First-principles data

At the r2SCAN level, MgZn4S3Se2 (space group R3m) shows a direction-averaged hole mass m_h (harmonic mean) of 0.446 m₀.
According to LAK, Pb2Sn2HgTe5 (space group Cm) has a direction-averaged hole mass m_h (harmonic mean) of 0.180 m₀.
At the PBEsol level, ordered Cs0.5Na0.5ZnP (space group P-3m1, no. 164) shows a direction-averaged hole mass m_h (harmonic mean) of 0.198 m₀, a modulus of rigidity (Hill average) of 28.29 GPa, a Hill Young's modulus E_H of 69.19 GPa, a single-crystal elastic constant C11 of 124.4 GPa and a single-crystal elastic constant C12 of 35.90 GPa.
According to PBEsol+D3, ordered Al0.25Ga0.75SeF (space group P3m1, no. 156) has a direction-averaged hole mass m_h (harmonic mean) of 0.493 m₀.